Simulation summary

According to PBE+D3(BJ), Li3PSe2S2 (Fmm2, #42) has a cell volume per atom of 20.1 Å³/atom.
According to SevenNet-l3i5 (machine-learned potential), the (11-20) surface of ordered Ga0.6Al0.4P0.8As0.2 (R3m, #160) (7.9 Å thin film) has a surface energy per unit area of 0.75 J m-2.
According to r2SCAN+rVV10, a free-standing 2D crystal of rhombohedral CrBr3 (2 ML) has a cleaving energy of 0.23 J m-2.
According to DFT-PBEsol, LaVN2F2 (Imma, #74) has a cell volume per atom of 15.9 Å³/atom.
According to DFT-PBEsol, the (001) surface of ZrTiO4 (P2/c) (10.2 Å film) has a mean nearest-neighbour (NN) spacing of 1.927 Å, a slab thickness d between the centres of the outermost atoms of 8.615 Å and a shortest interatomic distance of 1.793 Å.
At the revPBE level, a free-standing 2D crystal of WMoSO3 shows an enthalpy of formation of -1.54 eV atom⁻¹.
At the DFT-PBE level, a free-standing 2D crystal of ordered MoSSe0.5Te0.5 (Pm, #6) (2 ML) (remark: doubtful) shows an electron effective mass m* of 0.64 m_e.
At the LAK level, ordered Hf0.2Zr0.8N (R-3m, #166) shows a DOS near EF (about ±0.4 eV) of 0.321 states/eV per atom.
At the DFT-PBEsol level, a neutral Se vacancy in zinc-blende BeSe (F-43m) (54-atom cell, Se-rich) shows a defect formation energy of 4.80 eV.
According to revTPSS, a neutral Sn-on-Ge antisite (site 6 of 6) in SnSi5Ge6 (P3m1) (36-atom cell, from the pure elements) (remark: doubtful: it includes the strain energy of another functional's geometry) has a defect formation energy of 0.24 eV.
At the DFT-PBEsol level, MgCdZn4O6 (P3m1) shows an elastic constant C13 of 101.1 GPa, an elastic constant C33 of 202.9 GPa, an elastic constant C44 of 27.48 GPa and an isotropic Poisson ratio (VRH) of 0.380.
According to DFT-PBE, the (110) surface of half-Heusler TaCoSb (6.3 Å thin film) has a DOS near EF (about ±0.2 eV) of 0.568 states/eV per atom.
At the HSE06@PBE level, the (010) surface of HfGeO4 (Cmmm) (6.7 Å film) shows an ionization potential of 8.82 eV.
According to DFT-PBEsol, a neutral N vacancy (next to 3 Ge) in Ge5SiN8 (I-4) (28-atom cell) (remark: doubtful: the moment doesn't fit the electron count, so bands are partly filled on this k-mesh) has a total magnetic moment per cell of 0.779 μB and a max. atomic spin moment ms of 0.105 μB.
At the LDA+U level, a sheet of CrOCl (Pmmn) (1 layer) shows an ionization potential of 6.53 eV.
At the DFT-PBE level, neutral Ru_Lu in LuRu2Si2 (I4/mmm, #139) (periodic cell with 25 atoms) shows a DOS near EF (about ±0.4 eV) of 0.522 states/eV per atom.
At the DFT (LDA) level, a free-standing 2D crystal of NbWN2I2 (Cm, #8) (1 ML) (remark: doubtful: the cells may differ in a second way, such as a distortion that only some of them made, so their differences needn't come from the stated change) shows an enthalpy of formation of -0.47 eV atom⁻¹.
At the PET-OMat-S (machine-learned potential) level, neutral Al_As in ordered AlP0.5As0.5 (P-4m2, #115) (vs. pure elements, 32 atoms/cell) shows a defect formation energy of 3.63 eV.
At the SevenNet-0 (machine-learned potential) level, neutral Hf_Ta (site 3 of 3) in ordered HfTa1.5Nb0.5C3 (Pm, #6) (vs. pure elements, 24 atoms/cell) shows a defect formation energy of -0.78 eV.
According to BLYP, N_C in a sheet of C (substituted fraction x = 1/32) has a work function Φ of 3.04 eV.
According to DFT-PBEsol, the (110) surface of ScAg2Al (Fm-3m) (9.2 Å film) has a surface energy per unit area of 1.37 J m-2.
At the SevenNet-l3i5 (machine-learned potential) level, N_O in NaO4I (C2/c, #15) (substituted fraction x = 1/16) shows a substitutional energy of 4.05 eV.
At the DFT-PBE level, the (010) surface of SrGa2Al2 (Imm2, #44) (4.5 Å thin film) shows a calculated Eg of 0.00 eV.
According to PET-OMAD-S (machine-learned potential), ordered In0.5Ga0.5Bi (P3m1, #156) (remark: without LO-TO splitting) has a highest-frequency Γ mode without LO–TO splitting of 165 cm^-1.